Calculated properties

Crystal; Case; Functional; Remark; Net spin moment (charge state +2) [μB]; Shortest distance across the vacancy, Si-Si (charge state +2) [Å]
O vacancy near the interface of orthorhombic HfO₂(100) on amorphous SiO₂; z = 2.1 Å into a-SiO₂ (z = 0 at interface 2), bonding neighbors: 2 Si; HSE06; one site in one model; 0.00; 3.91